Y3Zn9Si2 (Immm)
functional: r²SCAN
ρλ product along the least favorable axis: 25.6 ×10⁻¹⁶ Ω m²

Sc₃AgC (R-3c, No. 167)
functional: r²SCAN
ρλ product along the least favorable axis: 29.2 ×10⁻¹⁶ Ω m²
current spin polarisation P: 22 %